First-principles data

formula; space group; case; method; remark; result
free-standing (111) slab of polar orthorhombic (Pca21) HfO2 with 8 cation layers; -; c-axis polarization, substitution of 2 F for one O on both sides of the slab (4 per side, cell area 45 Å²); r²SCAN+rVV10; "not checked against measurements; includes the effect of the field from its faces' net charge"; "half the slab's total excess 2D stress along the 7.11 Å lattice vector (tensile positive) -0.76 N/m; excess stress per surface transverse to the 7.11 Å cell edge (positive values tensile) 0.69 N/m; magnitude of the excess shear force per unit length per face along the 7.11 Å cell edge 0.54 N/m"
SiC (carborundum); P6_3mc, #186; Ni dopant on the Si sublattice at the C core of the 90° Shockley partial on the basal plane, 4H polytype, Burgers vector 1/3⟨1-100⟩, line along ⟨11-20⟩, glide plane (0001), core structure: glide set, with the double-period reconstruction, one defect per 12.3 Å of line; r²SCAN; -; "d_min(Ni–X) in bulk, X = any neighboring atom, charge state -1 1.97 angstrom; Löwdin atomic charge on Ni in the bulk (q = -1) 1.12 e; m_Hirshfeld(Ni) in the bulk, q = -1 1.58 Bohr magnetons"
a-SiO2 (4.1 OH/nm²); -; "reaction O-H* + MoCl5 → O-MoCl4* + HCl at a full inhibitor layer of butyltrihydroxysilane (bound by Si(nBu)(OH)3 + H* → SiC4H11O2* + H2O; 2.8 per nm²), slab cell with a surface area of 1.45 nm²"; r²SCAN+rVV10; "one patch of a glass that a learned potential made; the slab has a lower form"; "H–Cl distance of the forming or breaking bond in the activated complex 1.44 angstrom; Mo–O distance of the forming or breaking bond in the activated complex 2.03 angstrom; O–H distance of the forming or breaking bond in the activated complex 1.38 angstrom; Mo–Cl distance of the forming or breaking bond in the activated complex 2.62 angstrom"
Cd on B's site in free-standing monolayer h-BN; -; -; HSE; such sites, shapes and spins missed their lab check; "μ_spin, net, at charge +1 2 Bohr magnetons; nearest-neighbor Cd–N distance in charge state +1 2.12 angstrom; Bader charge on Cd (q = +1) 1.21 e; μ_spin, net, at charge 0 1 Bohr magnetons; nearest-neighbor Cd–N distance in charge state 0 2.06 angstrom; Bader charge on Cd (q = 0) 1.15 e"
O vacancy near the interface of HfO2/SiO2 on Si(001); -; 2.6 Å from the lower Si(001) interface (interface 4) into the amorphous SiO2, bonded to 2 Si atoms; TASK; "one site in one model; includes a wider rearrangement of the stack; not converged with the cell's size; the same calculation in HSE06 missed its lab check"; effective Hubbard correlation energy U of the defect at charge +1 0.24 eV
beta-Si3N4; P63/m; interstitial H, charge +1, no free-carrier scattering, averaged over directions; r²SCAN + T-matrix and Boltzmann transport; "this method missed its lab check on dopants that give free carriers; the defect's scattering is probably a little low; this method makes the pure crystal's conductivity far too high"; "lattice thermal conductivity κ_L (300 K, 1e17 defects/cm³) 205 W/(m·K); phonon thermal conductivity at 300 K and a defect density of 1 × 10¹⁸ cm⁻³ 205 W/(m·K); lattice thermal conductivity at 300 K for a defect concentration of 1 × 10¹⁹ cm⁻³ 201 W/(m·K); lattice heat conductivity for 1 × 10²⁰ defects per cubic centimetre at 300 K 177 W/(m·K); k_L (300 K, defect conc. 1e21 cm⁻³) 109 W/(m·K)"
the gas-phase reaction ZrCl3(OMe) → ZrCl3 + OMe; -; -; PBE0-D3(BJ); not checked against measurements; "DH_298 (bond dissociation enthalpy) 466.5 kJ/mol; entropy of reaction at 298 K and 1 bar 163 J/(mol K)"
amorphous Al2O3 with 7.2 OH per nm²; -; "reaction Mo(cht)(CO)3 → Mo(cht)(CO)2* + CO (Mo(cht)(CO)3 = tricarbonyl(cycloheptatriene)molybdenum) at a full inhibitor layer of (dimethylamino)trimethylsilane (bound by SiMe3(NMe2) + H* → SiC3H9* + C2H7N; 2.7 per nm²), 1.11 nm² cell, gas at 10 Pa"; transition-state theory on rev-vdW-DF2//r²SCAN+rVV10; "not checked against measurements; a spectator ligand has slipped on or left its metal; one patch of a glass that a learned potential made; the slab has a lower form; with estimated vibrations"; "E_a(from adsorbed state, 250 °C) in the Arrhenius rate law 2.52 eV; common logarithm of the forward reaction rate coefficient (per second, from the adsorbed state) at 250 °C -12.4; log10(k_rev/s⁻¹) at 250 °C 8.0; log10 of the probability of reaction per gas-surface collision at 250 °C -24.6"
dissociation of gaseous CH3CF=CH2 into CH2CFCH2 and H; -; parent molecule: 2-fluoropropene; CCSD(T)//ωB97X-D3(BJ); not checked against measurements; BDE at 0 K 3.80 eV
F-covered Si(100)-p(2×1) with all dimers doubly occupied (one F per dimer Si); -; "N atom (bonded to 2 H and N; donating an H bond to F) of intact adsorbed N2H4, coverage 0.85 × 10¹⁴ cm⁻²"; PBEsol ΔSCF on r²SCAN+rVV10 geometries; -; N 1s XPS binding energy referred to the vacuum level of the surface before adsorption and calibrated to a single measured peak 406.30 eV
MgF2(110); -; reaction Mg(CH3)* + F* + CH4(g) → Mg(CH3)2* + HF(g) at a top Mg atom (originally bonded to 5 F), A = 1.58 nm² per surface cell; ωB97M-V//r²SCAN+rVV10; "not checked against measurements; a state may be metastable"; ΔE_uptake of the ligand 3.54 eV
amorphous InGaZnO4 with a low mass density of 5.24 g cm⁻³; -; O atom (bonded to 1 In, 1 Ga and 2 Zn at 1.89 to 2.21 Å), no defects, quench #7; LAK on r²SCAN geometries; "such values missed their lab check; a learned potential made the glass"; NQCC C_Q for ¹⁷O 1.58 MHz
amorphous multicomponent oxide with In, Ga and Zn cations in a mole ratio of 5:1:6; -; in the absence of defects; LAK on r²SCAN geometries; "such values missed their lab check, which had only other elements; a learned potential made the glass"; "site- and sample-averaged magnitude of the quadrupolar coupling C_Q for ¹¹⁵In (4 quenched samples) 196 MHz; lowest per-sample mean magnitude of the ¹¹⁵In nuclear quadrupole coupling constant C_Q across 4 quenched samples 181 MHz; ¹¹⁵In NMR quadrupolar coupling C_Q (mean absolute value, maximum over 4 melt-quench models) 218 MHz; scatter (1σ) of the mean size of the quadrupole coupling C_Q of ¹¹⁵In (over 4 quenched samples) 17 MHz"
CH3NC(CH2)NCH2* + O* -> CH3NC(CH2)NCH* + OH* on Ru (10-11); -; -; rev-vdW-DF2; this method missed its lab check; activation energy relative to the separately adsorbed reactants 1.38 eV
Pt2Al3; P-3m1, #164; O interstitial defect (O_i); LAK + defect scattering theory; not checked against measurements; direction-averaged residual resistivity per atomic percent in the dilute limit 28.4 μΩ cm per at.%
CH3C* + O* -> CH2C* + OH* on Co (0001); -; -; harmonic transition-state theory on rev-vdW-DF2; this method missed its lab check on barriers; "log10 of the site-normalized forward rate constant in s⁻¹ at unit coverages, 200 °C -0.1; log10 of the site-normalized forward rate constant in s⁻¹ at unit coverages, 300 °C 2.1; log10 of the site-normalized forward rate constant in s⁻¹ at unit coverages, 400 °C 3.7; log10 of the reverse rate constant in s⁻¹ at 300 °C, per site at unit coverages 6.5"